With RPBE//rev-vdW-DF2, we obtain for Al(CH₃CH(CH₂)CH₃)Br₂(ad) → Al(CH₃CH(CH₂)CH₃)Br(ad) + Br(ad) (γ-TiAl(110) slab, Al termination) an Ea from the adsorbed reactant of 0.09 eV and a transition-state level on the energy profile, with the gas-phase reactant as zero of -0.73 eV.
Calculations on on Mo(321), the step Mo(CH₃C(CH₂)(CH₃)N)(a) → Mo(a) + CH₃C(CH₂)(CH₃)N(a) with r2SCAN+rVV10//rev-vdW-DF2 (remark: the same calculation in rev-vdW-DF2 missed its lab check; an earlier saddle may be higher) yield an Ea from the adsorbed reactant of 0.76 eV.
With r2SCAN+rVV10//rev-vdW-DF2, we obtain for side-chain bond scission in cyclo[C(C(CH₂)₂)CCHC(CH₃)CHCH]* to form cyclo[C(C(CH)(CH₂))CCHC(CH₃)CHCH]* and H* on Ru(101̄5) (remark: the same calculation in rev-vdW-DF2 missed its lab check) an Ea from the adsorbed reactant of 0.50 eV.
Calculations on the reaction Rh(acac)(cod)* → Rh(CH3C(O)CHC(CH2)O)(cod)* + H* on Rh(111) (acac: acetylacetonate, cod: 1,5-cyclooctadiene) with rev-vdW-DF2 (remark: this method missed its lab check) yield an Ea from the adsorbed reactant of 0.44 eV and a transition-state level on the energy profile, with the gas-phase reactant as zero of -2.24 eV.